At the r²SCAN level, the (101) surface of CsHS (space group I4/m, tetragonal) (6.0 Å thin film) shows an E_vac − E_CBM of 0.81 eV.

At the rev-vdW-DF2 level, a sheet of Bi2O2ClBr (space group P4mm, tetragonal) (2L) (remark: doubtful) shows an E_vac − E_CBM of 5.06 eV.

At the HSEsol level, the (010) surface of Ca2SnSe4 (space group Pbam) (5.8 Å film) shows an E_vac − E_CBM of 3.97 eV.

At the GGA-PBEsol level, the (100) surface of Ca2CdSbBi (space group Cmc21) (4.7 Å film) shows an E_vac − E_CBM of 3.73 eV.

At the r²SCAN level, the (010) surface of MgCdTe2 (space group C2/m) (4.2 Å film) shows an E_vac − E_CBM of 3.78 eV.

At the HISS level, the (110) surface of TaLaN2O (space group Pmc2_1, orthorhombic) (9.9 Å thin film) shows an E_vac − E_CBM of 3.21 eV.

At the HSE12s level, the (010) surface of CsZnAs (space group C2/m) (8.3 Å film) shows an E_vac − E_CBM of 1.43 eV.

According to HSE, the (11-20) surface of Ga4N3P (space group R3m, rhombohedral) (6.7 Å thin film) has an E_vac − E_CBM of 3.81 eV.

According to vdW-DF3-opt2, the (010) surface of Na2KP (space group Pmmn, orthorhombic) (9.6 Å thin film) has an E_vac − E_CBM of 2.54 eV.

According to r²SCAN, the (100) surface of Sr3AsSb (space group Pmmn) (9.5 Å film) has an E_vac − E_CBM of 2.44 eV.

At the LDA level, a sheet of InSbS4 (space group P2/m, monoclinic) (3L) shows an E_vac − E_CBM of 6.24 eV.

At the r²SCAN level, the (100) surface of TiGeO4 (space group I-4m2, tetragonal) (7.4 Å thin film) shows an E_vac − E_CBM of 4.19 eV.

At the GAM level, the (001) surface of CdZrF6 (space group Fm-3m) (16.9 Å film) shows an E_vac − E_CBM of 4.01 eV.

According to r²SCAN, the (100) surface of AlB2PAs2 (space group Imm2) (8.8 Å film) has an E_vac − E_CBM of 4.68 eV.

At the LDA level, the (010) surface of Zn2Hg2CdSe5 (space group Imm2, orthorhombic) (4.2 Å thin film) shows an E_vac − E_CBM of 3.92 eV.

At the HSE level, the (10-10) surface of Ca2PbBr6 (space group P-31m) (18.9 Å film) shows an E_vac − E_CBM of 2.41 eV.

According to GGA-PBEsol, the (010) surface of Cd2MgSTe2 (space group Imm2, orthorhombic) (6.6 Å thin film) has an E_vac − E_CBM of 3.79 eV.

According to r²SCAN, the (110) surface of ZnHgTe2 (space group I-42d, tetragonal) (6.7 Å thin film) has an E_vac − E_CBM of 3.76 eV.

According to r2SCAN+rVV10, a sheet of ScSbS3 (space group P2_1/m, monoclinic) (2L) has an E_vac − E_CBM of 4.79 eV.

According to r²SCAN, the (11-20) surface of InScS2 (space group P6_3/mmc, hexagonal) (7.3 Å thin film) has an E_vac − E_CBM of 2.99 eV.

According to TM, a sheet of BiSbTe3 (space group Pmn2_1, orthorhombic) (number of layers: 1) has an E_vac − E_CBM of 4.08 eV.

At the GGA-PBEsol level, the (100) surface of AuAsTe (space group C2/m, monoclinic) (5.7 Å thin film) shows an E_vac − E_CBM of 4.07 eV.

According to r²SCAN, the (0001) surface of BiYO3 (space group R-3, rhombohedral) (4.9 Å thin film) has an E_vac − E_CBM of 0.86 eV.

At the HSE level, the (101) surface of ZnBaSe2 (space group P4_2/m, tetragonal) (4.3 Å thin film) shows an E_vac − E_CBM of 2.63 eV.

At the WC level, the (100) surface of Sn2CaK2S4 (space group C2/m, monoclinic) (13.0 Å thin film) shows an E_vac − E_CBM of 2.75 eV.

According to r2SCAN+D3(BJ)-ATM, the (110) surface of CuBO2 (space group I-42d, tetragonal) (15.2 Å thin film) has an E_vac − E_CBM of 3.46 eV.

According to LDA, a sheet of Pt2SnO6 has an E_vac − E_CBM of 5.58 eV.

At the BEEF-vdW level, the (010) surface of MnKF4 (space group P2_1/c, monoclinic) (3.8 Å thin film) shows an E_vac − E_CBM of 5.46 eV.

At the GGA-PBEsol level, the (110) surface of In2CaSr2As4 (space group C2/m, monoclinic) (8.1 Å thin film) shows an E_vac − E_CBM of 4.14 eV.

According to GGA-PBEsol, the (110) surface of LaRu2AlO6 (space group Pmn21) (8.9 Å film) has an E_vac − E_CBM of 3.90 eV.

According to SG4, the (10-10) surface of CaAuSb (space group P63mc) (12.1 Å film) has an E_vac − E_CBM of 3.79 eV.

At the HSE level, a (100) film of ScTe4 (thickness ≈ 13 Å) (remark: doubtful: this k-mesh is coarse for a metal) shows an E_vac − E_CBM of 4.78 eV.